[DD-PBE0 + transition-state theory with r2SCAN prefactors] an O vacancy in amorphous Ga-Zn oxide (Ga:Zn = 2:1), 168-atom sample no. 2 (remark: a learned potential made the glass; not checked against measurements): lg(D / cm² s⁻¹) at 100 °C for q = +2 = -23.9, lg(D / cm² s⁻¹) at 200 °C for q = +2 = -18.8, lg(D / cm² s⁻¹) at 300 °C for q = +2 = -15.5, lg(D / cm² s⁻¹) at 400 °C for q = +2 = -13.2
[r2SCAN+rVV10 with HSE06 band edges] zinc-blende InP (F-43m), interstitial W (W_i) (remark: a lower state may be missing): zero-phonon energy for hole capture at a centre of charge +1 = 0.86 eV, reorganisation energy λ for hole capture by a centre of charge +1 = 0.46 eV, mean phonon energy ħω for hole capture at q = +1 = 18 meV, Huang–Rhys factor (lower bound) for hole capture in the +1 charge state = 25.6, ΔE_b (classical, nonradiative hole capture, q = +1) = 0.09 eV, luminescence band width at 300 K for capture of a hole by the defect with charge +1 = 0.37 eV
[PBEsol] single Pt adatom on Pt(111) under 3% biaxial compressive strain (remark: not checked against measurements): lowest-barrier direction's hop activation energy = 0.266 eV
[CCSD(T)//ωB97X-D3(BJ)] the gas-phase ion-pair formation e⁻ + ScH2(NH2) → ScH2⁺ + NH2⁻ + e⁻ (remark: not checked against measurements; a ground state's spin is unsure): thermodynamic threshold energy at 0 K = 10.55 eV
[rev-vdW-DF2] hydrogen-covered 2×1 silicon (001) surface, band of the Si-H stretch of SiH2 bonded to two Si (the lower in wavenumber of 2 such; one mode per cell) at the reacting site before the step H* + H* → H2(g) (with both atoms from the first of two neighbouring top atoms that aren't dimerised (SiH-H and GeH-H); each site atom also has an outer H), simulation cell of 2.4 nm²: ω_harm = 2091 cm⁻¹
[HSE06 on r2SCAN geometries] amorphous Ga-Zn oxide (Ga:Zn = 1:1), O atom (neighbours Ga at 1.83 Å (which has 3 O), Zn at 1.97 Å (4 O), Ga at 2.11 Å (5 O); 2.0 Å from the defect) at an O vacancy holding one H (charge 0; as H on metal; the missing O was bonded to 2 Ga and 2 Zn; nearest metals Zn at 1.9 Å, Zn at 2.0 Å, Ga at 2.4 Å, Ga at 2.4 Å and Zn at 3.1 Å) (remark: not checked against measurements; a learned potential made the glass; this form is never the stable one in HSE06): ¹⁷O Fermi contact term = -87.0 MHz, smallest-magnitude principal value of the ¹⁷O hyperfine tensor = -63.0 MHz, ¹⁷O hyperfine coupling A_yy (intermediate-magnitude principal value) = -64.0 MHz, ¹⁷O hyperfine principal value (largest in magnitude) = -132 MHz
[ωB97M(2)//PBE0-D3(BJ)] gas-phase reaction As(OEt)3 → As(OEt)2 + OEt (remark: not checked against measurements): bond dissociation energy at 298 K (as an enthalpy) = 331.7 kJ mol⁻¹
[ωB97M-V//ωB97X-D3(BJ)] loss of PF3 from gas-phase Rh(PF3)2⁺ to form Rh(PF3)⁺ (remark: not checked against measurements): reaction energy for dissociation at 0 K = 1.54 eV